Crystal, Space group, Functional, "Bandgap difference (lowest direct − fundamental, DD-r2SCANH) [eV]"
LaAgTi2O6, "R32, no. 155", DD-r2SCANH with spin-orbit coupling, 0.06
MgCo2S4, "Fd-3m, no. 227", DD-r2SCANH, 0.45
CsRbGa2TaO5(AsO4), "Pm, no. 6", DD-r2SCANH with spin-orbit coupling, 0.11
SrSbSe2F, "Pca2_1, no. 29", DD-r2SCANH with spin-orbit coupling, 0.00
BiNbO4, "C2/c, no. 15", DD-r2SCANH with spin-orbit coupling, 0.08
Na2MoO4, Fd-3m, DD-r2SCANH with spin-orbit coupling, 0.01
Cd3InAsSe2S, "Pmm2, no. 25", DD-r2SCANH with spin-orbit coupling, 0.00
GaO(OH), "R3m, no. 160", DD-r2SCANH with spin-orbit coupling, 0.14
PbP2S6, "Fdd2, no. 43", DD-r2SCANH with spin-orbit coupling, 0.30
LaNbO4, "P2_1, no. 4", DD-r2SCANH with spin-orbit coupling, 0.02
BaPbV2O7, "Cc, no. 9", DD-r2SCANH with spin-orbit coupling, 0.00
CaAs2O6, "P-31m, no. 162", DD-r2SCANH with spin-orbit coupling, 0.29
ZnAlON, "Pca2_1, no. 29", DD-r2SCANH with spin-orbit coupling, 0.00
Ba(IO3)2, Fdd2, DD-r2SCANH with spin-orbit coupling, 0.11
NaPS2, "Cc, no. 9", DD-r2SCANH, 0.01
Y2O3, "R-3c, no. 167", DD-r2SCANH with spin-orbit coupling, 0.10
orthorhombic perovskite RbNbO3, -, DD-r2SCANH with spin-orbit coupling, 0.90
InVO4-III, -, DD-r2SCANH with spin-orbit coupling, 0.00
delafossite CuAlO2, "R-3m, no. 166", DD-r2SCANH with spin-orbit coupling, 0.52
SbS2, "C2/m, no. 12", DD-r2SCANH with spin-orbit coupling, 0.31
K3InP2, Ibam, DD-r2SCANH with spin-orbit coupling, 0.02
MgCd2Te3, "Cc, no. 9", DD-r2SCANH with spin-orbit coupling, 0.00
NaTlSe, P3m1, DD-r2SCANH with spin-orbit coupling, 0.30
SnW2O8, "P2/c, no. 13", DD-r2SCANH with spin-orbit coupling, 0.07
delafossite LaCuO2, R-3m, DD-r2SCANH with spin-orbit coupling, 0.03
NaSi3As3, "Cmc2_1, no. 36", DD-r2SCANH with spin-orbit coupling, 0.21
SnSiO4, "Cmcm, no. 63", DD-r2SCANH with spin-orbit coupling, 0.24
β-V2O5, -, DD-r2SCANH, 0.32
CsSbS2, "C2/c, no. 15", DD-r2SCANH with spin-orbit coupling, 0.00
CsRu(CN)3, "P4bm, no. 100", DD-r2SCANH with spin-orbit coupling, 0.00
K4BaU3O12, "Fmm2, no. 42", DD-r2SCANH with spin-orbit coupling, 0.17
orthorhombic FeSi2, -, DD-r2SCANH, 0.07